| compound | space group | method | calculated excess of the least direct gap over the band gap in TASK [eV] |
|---|---|---|---|
| SnHgCl6 | P312 | TASK | 0.40 |
| SnCl4 | P2_1/c | TASK | 0.00 |
| vacancy-ordered double perovskite HfCs2Cl6 | - | TASK | 0.00 |
| TiOs2Si | Fm-3m | TASK | 0.44 |